In2O3 in P3121, -1% biaxial strain in the (11-20) plane; r2SCAN (remark: doubtful); hole effective mass (harmonic mean over directions) 1.973 m₀
tetragonal SnSiO4 in I4_1md, #109; AM05; hole effective mass (harmonic mean over directions) 1.394 m₀
orthorhombic ZnK4P2 in C222_1, #20, biaxially strained by +1.5% in the (001) plane; r2SCAN (remark: doubtful); hole effective mass (harmonic mean over directions) 1.512 m₀
trigonal ScLaS3 in P3m1, #156; PBEsol (remark: doubtful); hole effective mass (harmonic mean over directions) 0.509 m₀
triclinic MgCa2H4Sb2O10 in P-1, #2; LDA (remark: doubtful); hole effective mass (harmonic mean over directions) 4.375 m₀
rhombohedral GaIn3Se2S2 in R3m, #160, under biaxial strain of -1.5% in the (0001) plane, other dimensions fixed; PBE+D3(BJ); hole effective mass (harmonic mean over directions) 0.261 m₀
Ba3HfSn2O9 in P-3m1; PBEsol (remark: doubtful); hole effective mass (harmonic mean over directions) 1.040 m₀
θ-Al2O3 in C2/m; BLYP+D3(BJ); hole effective mass (harmonic mean over directions) 3.663 m₀
MoSeTe, freestanding sheet, isotropic in-plane strain of +1.2%; PBE; hole effective mass (harmonic mean over directions) 0.628 m₀; strain-induced change in total energy 3.465 meV atom⁻¹; mean normal membrane stress (tension positive) 1.322 N/m
cubic barium titanate in Pm-3m, #221; PBEsol (remark: doubtful); hole effective mass (harmonic mean over directions) 1.145 m₀
trigonal Ga3InSe4 in P3m1, #156, biaxially strained by -1% in the (0001) plane; PBEsol+D3; hole effective mass (harmonic mean over directions) 0.194 m₀; strain-induced change in total energy 1.799 meV atom⁻¹; average in-plane stress (tensile positive) -1.116 GPa
trigonal Al2LuLaO6 in P-3m1, #164, under 6 GPa pressure; r2SCAN; hole effective mass (harmonic mean over directions) 2.079 m₀
trigonal Al6PAs2Sb3 in P3m1, #156; PBEsol; hole effective mass (harmonic mean over directions) 0.256 m₀; Hill-averaged shear modulus G_H 33.64 GPa; E_VRH 85.60 GPa; elastic constant C11 112.6 GPa; elastic constant C12 39.08 GPa
rhombohedral ZnMgGe2O6 in R3, #146, using the MgZnSn2O6 cell parameters; r2SCAN; hole effective mass (harmonic mean over directions) 1.947 m₀; Hill-averaged shear modulus G_H 36.98 GPa; E_VRH 76.95 GPa; elastic constant C11 198.6 GPa; elastic constant C12 71.96 GPa
rhombohedral In2AlBZrO6 in R3m, #160; r2SCAN (remark: doubtful); hole effective mass (harmonic mean over directions) 1.971 m₀
monoclinic Al3GaN4 in Cm, #8; PW91; hole effective mass (harmonic mean over directions) 0.683 m₀
orthorhombic Ge3Si3N8 in Imm2, #44, biaxially strained by -1% in the (001) plane; GLLB-SC (remark: doubtful); hole effective mass (harmonic mean over directions) 1.054 m₀
rhombohedral HgPbSeTe in R3m, #160; LDA; hole effective mass (harmonic mean over directions) 0.635 m₀
Sb2Te3, sheet; LDA (remark: doubtful); hole effective mass (harmonic mean over directions) 0.867 m₀
PbHg4S5 in Imm2, -2% biaxial strain in the (100) plane; PBE; hole effective mass (harmonic mean over directions) 1.937 m₀; strain-induced change in total energy 4.669 meV atom⁻¹; average in-plane stress (tensile positive) -1.297 GPa
Y4AsO4Cl in P2/m, +1% uniaxial strain along [010]; r2SCAN (remark: doubtful); hole effective mass (harmonic mean over directions) 0.761 m₀
tetragonal Ge5S2SeTe2 in I4mm, #107; MS2; hole effective mass (harmonic mean over directions) 0.161 m₀
trigonal Zn3MgO4 in P3m1, #156, biaxially strained by -2% in the (0001) plane; LDA; hole effective mass (harmonic mean over directions) 0.633 m₀; strain-induced change in total energy 6.699 meV atom⁻¹; average in-plane stress (tensile positive) -4.636 GPa
monoclinic ZnCdSSe in Cm, #8, biaxially strained by -1.5% in the (010) plane; PBE; hole effective mass (harmonic mean over directions) 0.296 m₀; strain-induced change in total energy 3.450 meV atom⁻¹; average in-plane stress (tensile positive) -1.362 GPa
rhombohedral yttrium orthoaluminate in R32, #155; PBEsol (remark: doubtful); hole effective mass (harmonic mean over directions) 1.672 m₀
GeSi3O8 in C2, -1.6% uniaxial strain along [010]; PBEsol; hole effective mass (harmonic mean over directions) 2.411 m₀; strain-induced change in total energy 0.788 meV atom⁻¹; uniaxial stress (tension positive) -0.705 GPa
Zn2SSe in P3m1; PBE; hole effective mass (harmonic mean over directions) 0.379 m₀
Cs2TlBiBr6 in Fm-3m; r2SCAN+D3(BJ); hole effective mass (harmonic mean over directions) 0.199 m₀
rhombohedral AuCsF2 in R-3m, #166; revPBE (remark: doubtful); hole effective mass (harmonic mean over directions) 2.375 m₀
α-Si3N4 in P31c, +0.5% biaxial strain in the (11-20) plane; PBEsol (remark: doubtful); hole effective mass (harmonic mean over directions) 1.389 m₀
monoclinic Hg2CdTe3 in C2, #5, +1.5% uniaxial strain parallel to [100]; PBEsol; hole effective mass (harmonic mean over directions) 0.553 m₀; strain-induced change in total energy 0.750 meV atom⁻¹; uniaxial stress (tension positive) 0.514 GPa
tetragonal AgNaCl2 in P4/mmm, #123; PBE (remark: doubtful); hole effective mass (harmonic mean over directions) 0.751 m₀